Computed values

rock-salt MgO with 4 Be for Mg in 16 formula units, one quasi-random cell, (111) film clamped to the lattice of NbN, space group P1, pseudocubic axes a ≤ b ≤ c by PBEsol on r2SCAN+rVV10 geometries (remark: not checked against measurements; the rock-salt cell is probably only metastable; the rock-salt cell is far from its ideal form; for one orientation of the dopants) -> mean Be Born charge Z* parallel to a 1.80 e, ⟨Z*$_{bb}$⟩ of Be 1.88 e, mean Z*$_{cc}$(Be) 1.75 e, mean Mg Born charge Z* parallel to a 1.82 e, ⟨Z*$_{bb}$⟩ of Mg 1.80 e, mean Z*$_{cc}$(Mg) 2.02 e
gaseous Sn(OMe)2, name: dimethoxotin by binary-encounter-Bethe (BEB) theory on Hartree-Fock orbitals with an ωB97M-V threshold (remark: not checked against measurements) -> total electron-impact ionization cross section at 10 eV 0.101 Å², total electron-impact ionization cross section at 12 eV 0.546 Å², total electron-impact ionization cross section at 15 eV 1.77 Å², total electron-impact ionization cross section at 20 eV 4.30 Å², total electron-impact ionization cross section at 30 eV 8.20 Å², total electron-impact ionization cross section at 50 eV 11.5 Å²
near-interface Ge dangling bond with three Ge back-bonds at Al$_2$O$_3$/Ge(001), 0.6 Å into the Ge from interface 2, the lower (001) face of Ge against Al2O3, total charge 0, reaction: Ge• + H2 → Ge-H + H by RPBE (remark: one path at one site in one model; the released atom ends up bonded, not free; an end point may not be fully relaxed; not checked against measurements) -> energy of the reaction-path starting point relative to the neutral dangling bond and H$_2$ at infinite separation 0.54 eV, energy at the top of the minimum-energy path relative to the unreacted neutral dangling bond and isolated H$_2$ 2.12 eV, E(separated products) − E(separated reactants) 1.91 eV
CH$_3$N* → CH$_3$* + N* on Mo(111) by harmonic transition-state theory on RPBE//rev-vdW-DF2 -> log₁₀ of the forward rate constant k$_f$ (s⁻¹) at 200 °C 2.9, log₁₀ of the forward rate constant k$_f$ (s⁻¹) at 300 °C 4.6, log₁₀ of the forward rate constant k$_f$ (s⁻¹) at 400 °C 5.9, log10 of the reverse rate constant in s⁻¹ at 300 °C, per site at unit coverages -1.8